DFT results

Task: estimate the HSE06+D3(BJ) result for trigonal ordered VS₁.₅Se₀.₅ (space group P3m1, No. 156).
Answer: maximum local spin moment 1.162 μ_B

Q: What does r²SCAN-L give for trigonal Pt1 Se6 Sn1 Zr1 (space group P3m1, No. 156) (biaxial ε∥ = +1%, (0001) plane)?
A: The theoretical lowest direct bandgap is 0.959 eV.

Q: What does PBEsol give for cubic Cr6 Ga1 Ge1 (space group Pm-3, No. 200)?
A: The near-Fermi-level density of states (DOS, window half-width ≈ 0.2 eV) is 0.756 states/eV per atom.

Task: estimate the PBEsol result for triclinic Ba2 Na2 O2 S4 U1 (space group P-1, No. 2) (biaxial ε∥ = +3%, (001) plane).
Answer: static k value 12.8